When lithium tetrahydroberyllate [R-3, #148] is calculated with r2SCAN, the net spin moment is 0.00 μB per atom.
We ran r2SCAN+U on CuFe5O8 [R-3m] and found that its formation energy per atom is -1.52 eV per atom.